| formula | space group | system | functional | result |
|---|---|---|---|---|
| cubic TiOsCoGa | F-43m | - | LDA | lowest optical phonon at the zone centre (negative if imaginary) 219.8 cm⁻¹ |
| KCd2AlSe4 | I-4 | at 2 GPa | r2SCAN | lowest optical phonon at the zone centre (negative if imaginary) 23.83 cm⁻¹; mean electronic relative permittivity 5.227; long-wavelength refractive index (mean over directions) 2.286 |